Simulation summary

Task: estimate the r2SCAN meta-GGA result for KAgSeO4 [No. 159].
Answer: per-atom electron population of the occupied K(3p) states 6.0, VBM-referenced center of mass of the occupied K 3p partial DOS -11.93 eV, per-atom electron population of the occupied Ag(4d) states 9.9, VBM-referenced center of mass of the occupied Ag 4d partial DOS -1.14 eV, per-atom electron population of the occupied Se(4p) states 1.4 and VBM-referenced center of mass of the occupied Se 4p partial DOS -6.05 eV

Q: What does r2SCAN meta-GGA give for La2MgIn [No. 225]?
A: The per-atom electron population of the occupied La(5d) states is 2.4, the normalized first moment of the occupied La 5d projected density of states about EF is -1.35 eV, the per-atom electron population of the occupied La(4f) states is 0.1, the normalized first moment of the occupied La 4f projected density of states about EF is -0.82 eV, the per-atom electron population of the occupied In(5s) states is 1.2 and the normalized first moment of the occupied In 5s projected density of states about EF is -5.30 eV.

Q: What does r2SCAN+rVV10 give for C14H14CuN8O12 [No. 2]?
A: The per-atom electron population of the occupied N(2p) states is 2.7, the VBM-referenced center of mass of the occupied N 2p partial DOS is -6.42 eV, the per-atom electron population of the occupied H(1s) states is 0.6 and the VBM-referenced center of mass of the occupied H 1s partial DOS is -6.82 eV.

Task: estimate the r2SCAN meta-GGA result for HfIrPt2 [No. 123].
Answer: per-atom electron population of the occupied Hf(5d) states 3.0, normalized first moment of the occupied Hf 5d projected density of states about EF -3.78 eV, per-atom electron population of the occupied Ir(5d) states 8.0, normalized first moment of the occupied Ir 5d projected density of states about EF -2.91 eV, per-atom electron population of the occupied Pt(5d) states 8.9 and normalized first moment of the occupied Pt 5d projected density of states about EF -3.97 eV

Q: What does r2SCAN+rVV10 give for W3MoTe2Se2S4 [P3m1]?
A: The per-atom electron population of the occupied Te(5p) states is 4.1, the normalized first moment of the occupied Te 5p projected density of states about EF is -3.65 eV, the per-atom electron population of the occupied Se(4p) states is 4.2, the normalized first moment of the occupied Se 4p projected density of states about EF is -4.03 eV, the per-atom electron population of the occupied S(3p) states is 4.3 and the normalized first moment of the occupied S 3p projected density of states about EF is -4.70 eV.

Q: What does r2SCAN meta-GGA give for Sc2MnRh9 [P4/mmm]?
A: The per-atom electron population of the occupied Sc(3d) states is 1.8, the normalized first moment of the occupied Sc 3d projected density of states about EF is -2.51 eV, the per-atom electron population of the occupied Mn(3d) states is 5.5, the normalized first moment of the occupied Mn 3d projected density of states about EF is -2.85 eV, the per-atom electron population of the occupied Rh(4d) states is 8.3 and the normalized first moment of the occupied Rh 4d projected density of states about EF is -2.58 eV.

Task: estimate the r2SCAN+U result for Fe3O(TeO3)3Cl [No. 14].
Answer: per-atom electron population of the occupied Fe(3d) states 5.6, VBM-referenced center of mass of the occupied Fe 3d partial DOS -5.88 eV, per-atom electron population of the occupied Te(5s) states 1.4, VBM-referenced center of mass of the occupied Te 5s partial DOS -8.14 eV, per-atom electron population of the occupied Te(5p) states 1.9 and VBM-referenced center of mass of the occupied Te 5p partial DOS -4.32 eV

Q: What does r2SCAN meta-GGA give for DyMg3 [No. 225]?
A: The per-atom electron population of the occupied Dy(5d) states is 3.2 and the normalized first moment of the occupied Dy 5d projected density of states about EF is -1.43 eV.